Simulation summary

We ran r2SCAN on a C-on-Ge substitution (C_Ge) in GeSe₂ (space group I4̄2d) (1 in 10) and found that its substitution energy is 3.31 eV. We ran r2SCAN on a Cl-on-Se substitution (Cl_Se) (site 1 of 2) in ScMgSe₂ (space group R3m) (1 in 14) and found that its DOS near EF (about ±0.4 eV) is 0.500 states/eV per atom.